DFT results

formula  case  method  remark  result
interstitial O near the interface of Al2O3 on GaN(0001)  0.2 Å into the amorphous Al2O3 from interface 2, the N face, (000-1), of GaN against Al2O3, bonded to 3 Al at charge 0, bonded to 4 Al at charge -2  r²SCAN  one site in one model; the defect moves or rebonds away from this site; its depth differs with its charge; the same calculation in HSE06 missed its lab check  trap energy ET − EV for the 0/-2 transition, with respect to the GaN valence band 1.34 eV
Ga_Si near the Si3N4/GaN polar-face interfaces  a-Si3N4/GaN(0001) Ga-face, interface 1, 1.7 Å into the a-Si3N4, site bonded to 4 N  r²SCAN  one site in one model; one charge is only metastable; the glass itself may hold the carrier; involves a charge at which the stack's own anions bond to each other; the same calculation in HSE06 missed its lab check  trap energy ET − EV for the +1/0 transition, with respect to the GaN valence band -0.38 eV
V_O near the HfO2/GaN(0001) interface  a-HfO2/GaN(000-1) N-face, interface 2, 3.9 Å into the a-HfO2, site bonded to 4 Hf  TASK  one site in one model; a metastable level in HSE06; the same calculation in HSE06 missed its lab check  trap energy ET − EV for the +1/0 transition, with respect to the GaN valence band 2.40 eV
vacant Ga site near the interface of pseudomorphic Al0.25Ga0.75N on GaN(0001)  d = 1.6 Å from interface 2 into GaN, (000-1) N-face of GaN abutting Al0.25Ga0.75N, NN: 4 N  r²SCAN  one site in one model; the defect moves or rebonds away from this site; the same calculation in HSE06 missed its lab check  trap energy ET − EV for the +3/0 transition, with respect to the GaN valence band 0.13 eV
Ga dangling bond (backed by three N) with added SH near the interface of Al2SiO5 on GaN(0001)  0.8 Å from the Al2SiO5/Ga-face GaN(0001) interface (interface 1), on the GaN side  r²SCAN  one site in one model; a lower structure may be missing; the passivant also bonds to other atoms; a nearby site is lower; a lower state of another sort isn't counted; includes a wider rearrangement of the stack; its depth differs with its charge; the same calculation in HSE06 missed its lab check  trap energy ET − EV for the +2/0 transition, with respect to the GaN valence band 1.18 eV
single nitrogen vacancy near the interface of fully strained Al0.5Ga0.5N on (0001)-oriented GaN  1.5 Å into Al0.5Ga0.5N off interface 2, where GaN presents its N face (000-1) to Al0.5Ga0.5N, 2×Al + 2×Ga coordination  TASK  one site in one model; one charge is only metastable; the same calculation in HSE06 missed its lab check  trap energy ET − EV for the +3/+2 transition, with respect to the GaN valence band -0.04 eV; trap energy ET − EV for the +3/+1 transition, with respect to the GaN valence band -0.14 eV; trap energy ET − EV for the +2/+1 transition, with respect to the GaN valence band -0.24 eV
O vacancy near the interface of a SiO2 layer on the polar faces of GaN  SiO2/GaN interface #1 (Ga-polar, (0001)), 1.2 Å on the amorphous SiO2 side  HSE  one site in one model; a metastable level; this method missed its lab check  trap energy ET − EV for the +2/+1 transition, with respect to the GaN valence band 2.62 eV; trap energy ET − EV for the +1/0 transition, with respect to the GaN valence band 2.04 eV